Computed values

According to HSE06 hybrid DFT, a complex of substitutional S on the N site and substitutional Mg on the Al site (SN–MgAl) in wurtzite aluminum nitride in P6₃mc (charge +1, spin 1/2, about Cs symmetry, nucleus: Al with 4 N at 1.86 to 1.96 Å, 1.96 Å from the atom with the most spin) (remark: the isotropic part lacks core polarization) has an isotropic hyperfine parameter a for ²⁷Al of -26.0 MHz and a ²⁷Al dipolar hyperfine coupling b (A_∥ = a_iso + 2b) of 2.60 MHz.
At the PBEsol on HSE06 geometries level, a complex of interstitial H and substitutional Hf on the Al site (Hᵢ–Hf_Al) in theta-alumina (charge +1, spin 1/2, on the Al site with 6 O at a mean 1.93 Å, about Cs symmetry, nucleus: Al with 6 O at 1.88 to 2.00 Å, 4.75 Å from the atom with the most spin) (remark: this charge is never the stable one; the isotropic part lacks core polarization) shows an isotropic hyperfine parameter a for ²⁷Al of 28.0 MHz and a ²⁷Al dipolar hyperfine coupling b (A_∥ = a_iso + 2b) of 1.26 MHz.